Calculated properties

| Crystal | Symmetry | System | Functional | Remark | Result |
|---|---|---|---|---|---|
| amorphous SiO2 with 4.1×10¹⁴ OH/cm² | - | reaction O-H* + O-SiH2I* → (O)2SiH2* + HI (later ligand exchange; following O-H* + SiH2I2 → O-SiH2I* + HI; the grafted Si is bonded to one O of the surface), 1.45 nm² surface cell | transition-state theory on ωB97M-V//r²SCAN+rVV10 | r2SCAN+rVV10 missed its lab check on barriers; one patch of a glass that a learned potential made | log10 of the rate constant in s⁻¹ at 100 °C 0.2; log10 of the rate constant in s⁻¹ at 200 °C 2.5; log10 of the rate constant in s⁻¹ at 300 °C 3.9; log10 of the rate constant in s⁻¹ at 400 °C 4.9 |
| product complex of the gas-phase reaction Ti(N(CH3)2)4 + C6H5OH → Ti(OC6H5)(N(CH3)2)3 + HN(CH3)2 | - | singlet; second reactant: a molecular model of a phenolic hydroxyl; surface modeled: an oxidised carbon mask, or a resist | ωB97X-D3(BJ) | - | interatomic distance R(Ti-N) for the bond cleaved during the reaction 2.41 Å; Ti-N Mayer bond order (bond broken by the reaction) 0.29; interatomic distance R(H-O) for the bond cleaved during the reaction 2.70 Å; H-O Mayer bond order (bond broken by the reaction) 0.00; separation of the titanium and oxygen atoms between which the reaction forms a bond 1.89 Å; Mayer bond order (MBO) of the Ti–O bond created during the reaction 0.81 |
| a free-standing (100) film of 6 cation layers cut from antipolar orthorhombic (Pbca) ZrO2 | - | indexed on a 10.1 × 5.3 × 5.1 Å cell, bare | r²SCAN+rVV10 | not checked against measurements; the k-mesh can miss a band edge | ionization energy averaged over both surfaces 7.39 eV; mean of the top- and bottom-surface EAs 3.31 eV; calculated electronic band gap (counting any surface states) 4.08 eV |
| Ru_i in amorphous Si3N4 | - | charge state q = +3, electron chemical potential at midgap, average over the cells' most stable sites | r²SCAN+rVV10 on r²SCAN geometries | not checked against measurements; a learned potential made the glass; the guest binds to a flaw of the glass in some cells | solution energy with respect to elemental bulk Ru 5.82 eV; solution energy relative to a free ruthenium atom -0.85 eV |
| tetragonal Hf0.5Zr0.5O2 (P42/nmc) with cation sites 6.25% occupied by Sc and O sites 1.56% vacant for compensation and 1.56% vacant uncompensated | - | no applied stress, one SQS realization with cell contents Hf15Zr15Sc2O62 | r²SCAN+rVV10 | - | average transverse effective charge Z*_T of Sc 3.93 e; average transverse effective charge Z*_T of Hf 5.30 e; average transverse effective charge Z*_T of Zr 5.22 e; average transverse effective charge Z*_T of O -2.67 e |
| elementary step CCHC* + * → CHC* + C* on Ir(211) | - | - | harmonic transition-state theory on optB88-vdW//rev-vdW-DF2 | the same calculation in rev-vdW-DF2 missed its lab check on barriers | log10 of the forward rate constant in s⁻¹ at 200 °C 1.2; log10 of the forward rate constant in s⁻¹ at 300 °C 3.3; log10 of the forward rate constant in s⁻¹ at 400 °C 4.8; log10 k_b (s⁻¹ per site, unit coverages) at 300 °C -0.6 |
| non-crystalline In-Ga oxide of metal composition In:Ga = 1:1 | - | O atom (bonded to 1 In and 2 Ga; to 2 In and 1 Ga without the defect; 2.98 Å from the defect) at an O vacancy holding one H (charge +1; as H on metal; the missing O was bonded to 1 In and 2 Ga; nearest metals Ga at 1.8 Å, Ga at 2.2 Å, In at 2.5 Å, Ga at 2.8 Å and In at 3.6 Å) | LAK on r²SCAN geometries | such values missed their lab check; a learned potential made the glass | ¹⁷O quadrupole coupling constant (C_Q) 4.06 MHz |
| IGZO | P2/m, No. 10 | Ir substituting for Ga (Ir_Ga), Ga and Zn ordered in rows, charge +1, spin 1/2, about Cs symmetry, nucleus: In with 6 O at 2.16 to 2.23 Å, 5.0 Å from the atom with the most spin, mean of 2 alike | r²SCAN on HSE06 geometries | the isotropic part lacks core polarization | A_iso(¹¹⁵In) 4.87 MHz; axial hyperfine parameter b for indium-115 (with A∥ = a + 2b) 0.20 MHz |
| short-circuited Pt(001)/BaTiO3(001)/Pt(001) capacitor with a tetragonal P4mm film | - | 17 cation planes thick, ending in BaO, at -2% biaxial strain, fcc Pt strained to fit the film, abrupt single-domain model, planes counted from the interface that the polarization points away from | r²SCAN+rVV10 | not checked against measurements | layer-averaged cation Bader charge (cation layer 7) 1.56 e; layer-averaged cation Bader charge (cation layer 8) 2.27 e; layer-averaged cation Bader charge (cation layer 9) 1.56 e; layer-averaged cation Bader charge (cation layer 10) 2.27 e; layer-averaged cation Bader charge (cation layer 11) 1.56 e; layer-averaged cation Bader charge (cation layer 12) 2.27 e |
| gas-phase dissociation Ni(OH)(acac) → Ni(acac) + OH | - | acac: acetylacetonato | ωB97M-V//ωB97X-D3(BJ) | not checked against measurements | BDE(0 K) 3.54 eV |
| amorphous indium gallium zinc oxide with an atomic ratio of In:Ga:Zn = 4:2:3 | - | O atom (bonded to 3 In and 1 Zn; 2.98 Å from the defect) at an O vacancy (charge 0; the missing O was bonded to 4 In; nearest metals In at 2.2 Å, In at 2.2 Å, In at 2.4 Å, In at 2.4 Å and In at 3.1 Å) | HSE06 on r²SCAN geometries | such values missed their lab check; a learned potential made the glass | ¹⁷O quadrupole coupling constant (C_Q) 3.56 MHz |
| α-aluminum oxide | - | Na substituting for Al (Na_Al), most stable geometry for each charge state | HSE06 hybrid DFT | the supercell may bias an open shell's anisotropy; not checked against measurements | change in defect formation energy at -1.5% volumetric strain under hydrostatic deformation, charge state -1, Fermi level at the VBM 227 meV; change in defect formation energy at +1.5% volumetric strain under hydrostatic deformation, charge state -1, Fermi level at the VBM -229 meV; ΔE_form (-2% biaxial strain, (001) plane, q = -1, E_F at VBM) 384 meV; ΔE_form (+2% biaxial strain, (001) plane, q = -1, E_F at VBM) -651 meV; E_form(ε = -1%) − E_form(ε = 0), uniaxial σ ∥ [100], q = -1, E_F = E_V, lowest-energy orientation 47 meV; E_form(ε = +1%) − E_form(ε = 0), uniaxial σ ∥ [100], q = -1, E_F = E_V, lowest-energy orientation -145 meV |